{"formula": "Ag12SiGeS2O16", "sg": "I-4m2", "xc": "hybrid DFT (HSE06)", "remark": "doubtful: it includes the strain energy of another functional's geometry", "excess enthalpy over a mechanical mixture of I41/amd Ag₆SiSO₈ and I41/amd Ag₆GeSO₈ [meV per atom]": -0.067}